{"compound": "Sc4IrBi2", "space_group": "C2/c, no. 15", "method": "DFT-LDA", "density of states within about 0.4 eV of the Fermi level [states/eV per atom]": 0.724}
{"compound": "Ti2Ta2AlC3", "space_group": "P3m1, no. 156", "system": "O(C) (site 4 of 6), doped with 16.7% oxygen", "method": "TASK", "density of states within about 0.4 eV of the Fermi level [states/eV per atom]": 0.306}
{"compound": "ordered BaIn0.5Ga1.5", "space_group": "Fmmm, no. 69", "system": "neutral V(In), 24 atoms/cell", "method": "HSE06 hybrid DFT", "density of states within about 0.4 eV of the Fermi level [states/eV per atom]": 0.463}
{"compound": "TaW2MoAs6", "space_group": "Cm", "method": "r²SCAN+rVV10", "density of states within about 0.4 eV of the Fermi level [states/eV per atom]": 0.388}
{"compound": "MgAgSn", "space_group": "I4/mmm, no. 139", "system": "neutral V(Mg), 30 atoms/cell", "method": "HSE06 hybrid DFT", "density of states within about 0.4 eV of the Fermi level [states/eV per atom]": 0.320}
{"compound": "Zr6Ti12O", "space_group": "R-3m", "system": "neutral H interstitial, 38-atom cell", "method": "optB88-vdW", "density of states within about 0.4 eV of the Fermi level [states/eV per atom]": 1.236}
{"compound": "CaMo6S8", "space_group": "R-3, no. 148", "system": "I(S) (next to 1 Ca and 3 Mo), doped with 12.5% iodine", "method": "vdW-DF3-opt2", "density of states within about 0.4 eV of the Fermi level [states/eV per atom]": 0.427}
{"compound": "Zr2Ta2AlC3", "space_group": "P3m1, no. 156", "system": "neutral Al(Ta) (site 4 of 4), 48 atoms/cell", "method": "optB88-vdW", "density of states within about 0.4 eV of the Fermi level [states/eV per atom]": 0.379}